First-principles data

Within G0W0 with spin-orbit coupling, orthorhombic strontium zirconate [Pnma] is found to have a calculated electronic band gap of 5.9 eV.
monoclinic TlInCl₂ [P2₁/m] was studied in DD-RSH-CAM with spin-orbit coupling, where its calculated electronic band gap equals 2.4 eV.
Within HSE06 hybrid DFT, chalcopyrite copper gallium diselenide is found to have a calculated electronic band gap of 1.3 eV. Measurements on it find a band gap of 1.72 eV (chalcopyrite).
Within r2SCAN meta-GGA, cubic TaRuAs [F-43m] is found to have a calculated electronic band gap of 0.9 eV.